DFT results

Task: estimate the HSE06 result for Si on Hf's site in HfZrO4 (Pc) (polar orthorhombic phase, Hf and Zr in alternate (001) planes, charge -1, spin 1/2, about C1 symmetry, nucleus: Zr with 7 O at 2.09 to 2.29 Å, 3.34 Å from the atom with the most spin) (remark: the isotropic part is numerically unsure by about 3 MHz; the isotropic part lacks core polarization).
Answer: zirconium-91 principal hyperfine coupling (smallest in magnitude) -5.56 MHz, intermediate-magnitude principal value of the ⁹¹Zr hyperfine tensor -5.71 MHz and largest-magnitude principal value of the ⁹¹Zr hyperfine tensor -7.85 MHz

Q: What does HSE06 give for Ti on Zr's site in monoclinic ZrO2 (P21/c) (charge +1, spin 1/2, about C1 symmetry, nucleus: Zr with 7 O at 2.04 to 2.26 Å, 2.26 Å from the atom with the most spin) (remark: hardly checked against measurements for such a metal; a lower, rearranged state exists; the isotropic part is numerically unsure by about 3 MHz; the isotropic part lacks core polarization)?
A: The zirconium-91 principal hyperfine coupling (smallest in magnitude) is 7.57 MHz, the intermediate-magnitude principal value of the ⁹¹Zr hyperfine tensor is 8.05 MHz and the largest-magnitude principal value of the ⁹¹Zr hyperfine tensor is 9.28 MHz.